{"formula": "ZnAu2Al", "sg": "P4/mmm", "xc": "PET-OMat-S (machine-learned potential)", "remark": "doubtful: it relaxed to a cell whose proportions differ from the given one's by over 8%", "elastic stiffness c44 [GPa]": 22.88, "ν_VRH": 0.458}
{"formula": "ZnInAl", "sg": "P4/nmm", "xc": "PET-OMAD-S (machine-learned potential)", "elastic stiffness c44 [GPa]": 22.23, "ν_VRH": 0.328, "polycrystalline longitudinal elastic wave velocity vl [km s⁻¹]": 3.873, "isotropic aggregate VS [km s⁻¹]": 1.958, "elastic Debye temperature θD [K]": 245.1}
{"formula": "KInCl4", "sg": "I4_1/a", "xc": "PET-MAD-S 1.6 (machine-learned potential)", "elastic stiffness c44 [GPa]": 6.54, "max. Γ phonon freq. (computed cell) [cm^-1]": 316.6, "ν_VRH": 0.306, "polycrystalline longitudinal elastic wave velocity vl [km s⁻¹]": 2.940, "isotropic aggregate VS [km s⁻¹]": 1.553, "elastic Debye temperature θD [K]": 166.0}
{"formula": "BaInAl", "sg": "I4/mmm", "xc": "PET-OMAD-S (machine-learned potential)", "elastic stiffness c44 [GPa]": 15.47, "ν_VRH": 0.252, "polycrystalline longitudinal elastic wave velocity vl [km s⁻¹]": 3.091, "isotropic aggregate VS [km s⁻¹]": 1.779, "elastic Debye temperature θD [K]": 188.0}
{"formula": "InGa3Te2Se2", "sg": "R3m", "xc": "rVV10", "elastic stiffness c44 [GPa]": 10.50, "ν_VRH": 0.265}
{"formula": "MgCu2Zn", "sg": "Fm-3m", "case": "on the lattice of MgAg2Zn", "xc": "DFT-PBEsol", "elastic stiffness c44 [GPa]": 13.31, "polycrystalline longitudinal elastic wave velocity vl [km s⁻¹]": 2.991}
{"formula": "CrCo2", "sg": "P6_3/mmc", "xc": "SevenNet-l3i5 (machine-learned potential)", "elastic stiffness c44 [GPa]": 55.47, "ν_VRH": 0.385, "polycrystalline longitudinal elastic wave velocity vl [km s⁻¹]": 5.645, "isotropic aggregate VS [km s⁻¹]": 2.441, "elastic Debye temperature θD [K]": 368.7}
{"formula": "Ta2WRu", "sg": "F-43m", "xc": "DFT (r2SCAN)", "elastic stiffness c44 [GPa]": 98.07, "ν_VRH": 0.314, "polycrystalline longitudinal elastic wave velocity vl [km s⁻¹]": 4.989, "isotropic aggregate VS [km s⁻¹]": 2.598, "elastic Debye temperature θD [K]": 342.0}
{"formula": "CoNi7", "sg": "Fm-3m", "xc": "DFT (r2SCAN)", "elastic stiffness c44 [GPa]": 147.8, "maximum atom-resolved spin moment [μ_B]": 1.963, "ν_VRH": 0.284, "polycrystalline longitudinal elastic wave velocity vl [km s⁻¹]": 6.218, "isotropic aggregate VS [km s⁻¹]": 3.412, "elastic Debye temperature θD [K]": 515.9}
{"formula": "Sc3C2", "sg": "R-3m", "xc": "SevenNet-0 (machine-learned potential)", "elastic stiffness c44 [GPa]": 18.47, "ν_VRH": 0.249, "polycrystalline longitudinal elastic wave velocity vl [km s⁻¹]": 5.750, "isotropic aggregate VS [km s⁻¹]": 3.325, "elastic Debye temperature θD [K]": 433.9}
{"formula": "Sc2Ge", "sg": "P-3m1", "xc": "HSE06+D3(BJ)", "elastic stiffness c44 [GPa]": 7.08}
{"formula": "ZrZnAg2", "sg": "I-4m2", "xc": "PET-OMAD-S (machine-learned potential)", "elastic stiffness c44 [GPa]": 56.25, "ν_VRH": 0.380, "polycrystalline longitudinal elastic wave velocity vl [km s⁻¹]": 4.135, "isotropic aggregate VS [km s⁻¹]": 1.818, "elastic Debye temperature θD [K]": 237.5}